DFT (r2SCAN) run on face-centered cubic Ru, substitutional Cu atom (CuRu), 1 in 27 finished: DOS within ~0.4 eV of E_F = 0.980 states/eV per atom
MACE-MPA-0 (machine-learned potential) run on Hf₂ZrCoCu₂Al₃ in No. 38 finished: V/N = 16.1 Å³/atom
DFT (PBEsol) run on HfZrSn in No. 189 finished: V/N = 22.0 Å³/atom
r2SCAN+D3(BJ) run on TaAsO5 in P4/n (remark: doubtful) finished: reciprocal of the direction-averaged inverse hole effective mass = 3.034 m0
DFT (r2SCAN) run on Pd₂Au₂Cu(1 1 0) slab in No. 12, 10.6 Å film finished: DOS within ~0.2 eV of E_F = 0.487 states/eV per atom
DFT (r2SCAN) run on Ta3NbC4 in Fmm2 finished: lattice parameter along the a axis = 5.726 Å, lattice constant b = 6.097 Å, unit-cell parameter c = 10.56 Å, ρ = 12.32 g/cc, mean NN distance = 2.265 Å, avg. distance from Ta to its 6 NNs = 2.267 Å
DFT (PBEsol) run on YTaIr₂Sb₂ in No. 31 finished: formation energy = -0.74 eV per atom
HISS run on Mo₃Cr₄ in No. 139 finished: calculated VBM–CBM gap = 0.00 eV